Calculated properties

Q: What does ωB97M-V/C-PCM//B3LYP-D4 give for Si-Si scission by OH⁻(aq) (Si model cluster: SiF₃-Si(OH)₃) (1 M etchant, 3 more waters treated explicitly, associative channel, distinct from the lowest-lying path found) (remark: this method missed its lab check; the vibrations don't confirm a saddle)?
A: The Gibbs energy barrier at 25 °C (largest rise from the reactants or any minimum reached first) is 88.8 kJ/mol.

Task: estimate the optB88-vdW//rev-vdW-DF2 result for the step from cyclo[CCH(O)CH₂CH₂CHCHCH₂CH₂]* and O* (initial state) to cyclo[CCH(O)CH₂CH₂CCHCH₂CH₂]* and OH* (final state) on the Rh(100) facet (remark: not checked against measurements).
Answer: reaction energy (each species adsorbed separately) -0.30 eV